Simulation summary

transition-state theory on optB88-vdW//r2SCAN+rVV10 (no better than guessing on published processes) predicts that the initial uptake of pentakis(dimethylamido)tantalum after the inhibitor aniline (100 Pa; a layer with a one-molecule gap in each cell wherever it stays) on bare Ru(0001) versus amorphous SiO2 with 4.1 OH per nm² (precursor at 10 Pa) (remark: r2SCAN+rVV10 missed its lab check on sticking probabilities; first steps on ideal surfaces, not a film's selectivity; one patch of a glass that a learned potential made; the slab has a lower form; this approach missed its lab check on selectivity; uptake on Ru(0001) may be too high) has a log10 of the uptake rate on Ru(0001) over that on SiO2 (150 °C) of 0.0, a log10 of the uptake rate on Ru(0001) over that on SiO2 (250 °C) of -1.1 and a log10 of the uptake rate on Ru(0001) over that on SiO2 (350 °C) of -2.5.